Computed values

HSEsol run on Ba2Sr4TiO8 [I4/mmm] (remark: doubtful: it includes the strain energy of another functional's geometry) finished: E_mix (ref. Sr6TiO8 and Ba6TiO8, both Fm-3m) = 31.93 meV atom⁻¹